wurtzite BeO [P63mc], interstitial H, net spin 0 μB at charge +1 and 1 μB at charge 0, in a metastable form at charge +1 | r2SCAN (remark: one charge is never the lowest (negative U); one vibration describes it poorly; from an extrapolated curve; such values missed their lab check) | Huang Rhys factor (charge 0, from the geometry of charge +1) 38
β-Ga2O3 [C2/m], P on O's site, on the O site with 3 Ga neighbours at a mean 1.91 Å, net spin 0 μB at charge +1 and 1 μB at charge 0, in a metastable form at charge +1 | r2SCAN (remark: a lower electronic state was found; one charge is never the lowest (negative U); one vibration describes it poorly; from an extrapolated curve; such values missed their lab check) | Huang Rhys factor (charge 0, from the geometry of charge +1) 49
ZnTe [F-43m], vacancy of Te, net spin 1 μB at charge +1 and 0 μB at charge 0 | DD-r2SCAN (remark: one charge is never the lowest (negative U); one vibration describes it poorly; from an extrapolated curve; such values missed their lab check) | Huang Rhys factor (charge +1, from the geometry of charge 0) 100
HfZrO4 [Pc], Hf-site Zn (ZnHf), total magnetic moment 0 μB for q = 0 and 1 μB for q = -1 | r2SCAN (remark: one charge is never the lowest (negative U); one vibration describes it poorly; from an extrapolated curve; such values missed their lab check) | Huang Rhys factor (charge 0, from the geometry of charge -1) 26 | Huang Rhys factor (charge -1, from the geometry of charge 0) 140
wurtzite ZnO [P63mc], O-site As (AsO), total magnetization (μB): 0 for q = +5, 1 for q = +4, metastable minimum for q = +5 | HISS (remark: it has rearranged away from the named sites; one charge is never the lowest (negative U); the same atoms are lower as another defect; an unsure charge correction; one vibration describes it poorly; such values missed their lab check) | Huang Rhys factor (charge +5, from the geometry of charge +4) 63 | effective phonon energy (charge +5, along the +5/+4 configuration coordinate) 39 meV | effective phonon energy (charge +4, along the +5/+4 configuration coordinate) 18 meV
hexagonal La2O3, La-site Ge (GeLa), total magnetic moment 0 μB for q = -1 and 1 μB for q = -2 | r2SCAN (remark: one charge is never the lowest (negative U); one vibration describes it poorly; from an extrapolated curve; such values missed their lab check) | Huang Rhys factor (charge -2, from the geometry of charge -1) 77
cassiterite (SnO2), Sn vacancy (VSn), total magnetization (μB): 0 for q = 0, 1 for q = -1, metastable minimum for q = 0 | HISS (remark: the same atoms are lower as another defect; a lower electronic state was found; one vibration describes it poorly; from an extrapolated curve; such values missed their lab check) | Huang Rhys factor (charge -1, from the geometry of charge 0) 130